We ran r2SCAN with semicore states on a Zn atom (bonded to 4 O at 1.93 to 2.02 Å) (the lower in coupling of 2 such) in amorphous In-Ga-Zn oxide (In:Ga:Zn = 1:3:6) (defect-free, quenched sample 5) (remark: such values missed their lab check; a learned potential made the glass; the sign means little, as η is near 1) and found that its C_Q(⁶⁷Zn) is -11.0 MHz.

We ran r2SCAN with semicore states on a Zn atom (bonded to 5 O at 1.99 to 2.27 Å) in amorphous InZnO_x (In/Zn = 2/1) (pristine structure from quench run 4) (remark: such values missed their lab check; a learned potential made the glass) and found that its C_Q(⁶⁷Zn) is 14.4 MHz.

We ran LAK on r2SCAN geometries on a Zn atom (bonded to 4 O at 1.97 to 2.11 Å) in amorphous In-Ga-Zn oxide (In:Ga:Zn = 1:4:1) (defect-free, quenched sample 8) (remark: such values missed their lab check; a learned potential made the glass) and found that its C_Q(⁶⁷Zn) is -21.7 MHz.

When a Zn atom (bonded to 3 O; to 4 O without the defect; 3.83 Å from the defect) at an O vacancy (charge 0; the missing O was bonded to 1 Ga and 3 Zn; nearest metals Zn at 1.4 Å, Zn at 1.8 Å, Zn at 1.8 Å, Ga at 3.2 Å and Zn at 3.2 Å) in amorphous GaZnO_x (Ga/Zn = 1/2) is calculated with HSE06 on r2SCAN geometries (remark: such values missed their lab check; a learned potential made the glass; includes a lasting rearrangement of the glass; the sign means little, as η is near 1), the C_Q(⁶⁷Zn) is -49.7 MHz.

We ran HSE06 on r2SCAN geometries on a Zn atom (bonded to 4 O; 3.06 Å from the defect) at interstitial H (charge -1; as a hydroxyl; nearest metals Zn at 2.5 Å, Zn at 2.6 Å, Zn at 2.7 Å, Zn at 2.8 Å and Zn at 2.9 Å) in amorphous GaZnO_x (Ga/Zn = 1/5) (remark: such values missed their lab check; a learned potential made the glass; metals trap two of the electrons, and in HSE06 such forms are almost never as stable as charge +1; includes a lasting rearrangement of the glass) and found that its C_Q(⁶⁷Zn) is 33.2 MHz.

We ran HSE06 on r2SCAN geometries on a Zn atom (with a share of the trapped electrons; neighbours O at 1.96, 2.01 and 2.01 Å; nearest metal Zn at 2.80 Å; 1.48 Å from the defect) at an O vacancy (charge 0; the missing O was bonded to 1 In and 3 Zn; nearest metals Zn at 1.5 Å, Zn at 1.5 Å, In at 2.1 Å, Zn at 2.5 Å and Zn at 3.0 Å) in amorphous InZnO_x (In/Zn = 1/3) (remark: such values missed their lab check; a learned potential made the glass; it may ionize in a larger cell; the sign means little, as η is near 1) and found that its C_Q(⁶⁷Zn) is -9.5 MHz and its asymmetry parameter η of the electric field gradient tensor is 0.87.

When a Zn atom (bonded to 4 O; 3.60 Å from the defect) at an O vacancy holding one H (charge +1; as H on metal; the missing O was bonded to 2 Ga and 1 Zn; nearest metals Zn at 1.9 Å, Ga at 2.0 Å, Ga at 3.1 Å, Zn at 3.3 Å and Zn at 3.5 Å) in amorphous GaZnO_x (Ga/Zn = 1/1) is calculated with DFT (r2SCAN) (remark: such values missed their lab check; a learned potential made the glass), the C_Q(⁶⁷Zn) is 25.3 MHz and the asymmetry parameter η of the electric field gradient tensor is 0.63.

When a Zn atom (bonded to 4 O; 3.23 Å from the defect) at an O vacancy holding one H (charge +1; as H on metal; the missing O was bonded to 4 Zn; nearest metals Zn at 1.9 Å, Zn at 1.9 Å, Zn at 2.1 Å, Zn at 2.6 Å and Zn at 3.2 Å) in amorphous InZnO_x (In/Zn = 1/5) is calculated with DFT (r2SCAN) (remark: such values missed their lab check; a learned potential made the glass), the C_Q(⁶⁷Zn) is 17.1 MHz and the asymmetry parameter η of the electric field gradient tensor is 0.73.